Simulation summary

1. polar Pca2₁ phase of HfO₂ with 6.25 cat.% Eu and compensating vacancies on 1.56% of O sites, zero stress, single Hf₃₀Eu₂O₆₃ SQS, single domain, axis 1 ∥ long axis, axis 3 ∥ P (fluorite reference): r2SCAN+rVV10 (remark: not checked against measurements) elastic modulus C44 92 GPa, elastic modulus C55 86 GPa, elastic modulus C66 124 GPa
2. gas-phase dissociative ionization e⁻ + Cu(acac)(C2H4) → Cu(C2H4)⁺ + acac + 2 e⁻, acac: acetylacetonato: r2SCAN-D4//ωB97X-D3(BJ) (remark: not checked against measurements) thermodynamic threshold energy at 0 K 11.11 eV
3. second intermediate formed during Si–N scission of SiF₃-NHSiH₃ (Si3N4 cluster model) by aqueous HCl, 3 further explicit waters, etchant at 1 mol/L, its parts already together, associative path; at this point: adduct: B3LYP-D4/C-PCM Si-N bond distance (bond to the leaving group) 1.940 angstrom, length of the new Si-O bond 1.668 angstrom, ∠(new ligand–central atom–leaving group) 88 °
4. gaseous PbF, name: lead monofluoride: binary-encounter-Bethe (BEB) theory on Hartree-Fock orbitals with an ωB97M-V threshold (remark: not checked against measurements; too low, as an outer core shell is left out) total electron impact ionisation cross-section at 50 eV 4.73 Å², total electron impact ionisation cross-section at 70 eV 4.87 Å², total electron impact ionisation cross-section at 100 eV 4.67 Å², total electron impact ionisation cross-section at 200 eV 3.70 Å², total electron impact ionisation cross-section at 500 eV 2.20 Å², total electron impact ionisation cross-section at 1000 eV 1.34 Å²
5. copper (Cu) (space group Fm3̄m), interstitial oxygen atom paired with a substitutional phosphorus atom on the copper site, supercell size: 108 sites: PBEsol on rescaled r2SCAN geometries (remark: not checked against measurements) maximum binding energy among the configurations examined (attraction positive) 0.505 eV
6. splitting of CHCCH* into co-products CHC* and CH* on the (211) face of rhodium: r2SCAN+rVV10//rev-vdW-DF2 (remark: not checked against measurements; the slab's lower magnetic state isn't used) ΔE_rxn (species adsorbed separately) -0.85 eV
7. bare W(110) slab, reaction Hf(NMe2)4 → Hf(NMe2)3* + NMe2* (Hf(NMe2)4 = tetrakis(dimethylamido)hafnium) at a full inhibitor layer of acetylacetone (enol) (bound by Hacac → C5H7O2* + ½ H2; 2.7 per nm²), in-plane cell area 1.48 nm², pressure of the gas 10 Pa: transition-state theory on optB88-vdW//r2SCAN+rVV10 (remark: not checked against measurements; an unconfirmed saddle; the inhibitors move aside, over an unknown barrier; with estimated vibrations) lg(k/s⁻¹) for the reaction starting from the adsorbed state, 250 °C -11.3
8. thermal Ir ALD on Ir(211) using CpIr(CO)2 followed by H₂, doses: 10 Pa for 2 s then 100 Pa for 10 s, with 5 s purges: a mean-field microkinetic model on optB88-vdW//rev-vdW-DF2 (worse than guessing on published processes) (remark: this model missed its lab check; every site acts as a step edge in the model; the precursor already loosens a ligand as it lands; the model has no sink for the precursor's carbon, so any that stays limits growth; no sign that the precursor is stable) maximum deposition temperature within the ALD window, scanned from 50 to 400 °C 400 °C
9. amorphous In-Ga oxide (In:Ga = 3:1), O atom (bonded to 3 In and 1 Ga at 1.91 to 2.33 Å), defect-free, quenched sample 2: HSE06 on r2SCAN geometries (remark: such values missed their lab check; a learned potential made the glass; the sign means little, as η is near 1) nuclear quadrupole coupling constant C_Q of ¹⁷O 1.93 MHz
10. Si–Si hydrolysis of Si(SiH₃)F₂-SiH₃ (silicon cluster model, aqueous, NH₃-assisted), 3 additional explicit water molecules, 1 M etchant, associative pathway, not the lowest path found: PBE0-D3(BJ)/SMD//B3LYP-D4 (remark: this method missed its lab check) Gibbs free energy barrier at 25 °C (largest rise from the reactants or any preceding minimum) 49.7 kJ mol⁻¹
11. cobalt monosilicide (CoSi) (space group P2₁3): PBEsol + defect scattering theory (remark: not checked against measurements; only the initial slope, as a whole at.% may add far less) Δρ_0 per at.% excess Si, Co-vacancy-compensated, dilute limit 246 μΩ-cm
12. an O vacancy in amorphous In-Ga oxide (In:Ga = 1:2), 180-atom sample no. 1: HSE06 + transition-state theory with r2SCAN prefactors (remark: a learned potential made the glass; not checked against measurements; a lower path may be missing) Arrhenius E_a of defect diffusivity D, charge +2, 100–400 °C 1.33 eV, log10 of the pre-exponential factor of the diffusion coefficient in cm²/s, q = +2, from 100 to 400 °C -0.1
13. gaseous triisopropoxooxovanadium (VO(OiPr)3), V atom (bonded to 4 O), isolated gas-phase molecule: PBEsol ΔSCF on r2SCAN+rVV10 geometries (remark: its lab check passed, but lacked some of these elements; less sure for a transition metal in a compound) V 2p3/2 BE relative to that of V coordinated to O and 3 Cl in VOCl₃ vapor -2.04 eV
14. fully strained (unrelaxed in-plane) epitaxial Os layer on Ni(100), 2 monolayers: r2SCAN+rVV10 electron work function 5.50 eV, d_min between first-ML atoms and substrate Ni 2.58 angstrom, Bader atomic charge averaged over the first layer 0.02 e, size of the outermost atomic layer's Hirshfeld spin moment, per atom 0.05 μB, d-band centre of the outermost atomic layer, referenced to the Fermi energy -2.16 eV
15. HfO2/SiO2 on Si(001), O atom (bonded to 2 Si at 1.65 to 1.66 Å with an angle of 138°; 2.3 Å from the defect's centre; 0.1 Å into the Si from the Si/SiO2 interface at the channel's upper face) at a Si dangling bond (backed by two Si and one O) with added Cl (charge 0; 0.2 Å into the Si from the Si/SiO2 interface at the channel's upper face) in a stack: HSE06 ΔSCF (remark: atoms' shifts narrowly missed their lab check; one small model of the interface) O 1s binding energy shift with respect to the same atom without the defect 0.18 eV
16. AlN(101̄0) (clean surface), F atom (in F4W; bonded to W, and to Al of the surface; one of 2 alike) of reacted WF6 (split into F4W (on Al and N) and 2 × F (on Al)), 1.08 nm⁻² coverage: r2SCAN ΔSCF on r2SCAN+rVV10 geometries (remark: not checked against measurements; other products may be lower) F 1s binding energy minus that of F bonded to W in gaseous WF₆ -2.76 eV, F 1s CLS in the initial-state approximation, relative to F bonded to W in isolated WF₆ molecules -1.85 eV, F 1s BE shift due to final-state effects, referenced to F bound to W in WF₆ vapor -0.91 eV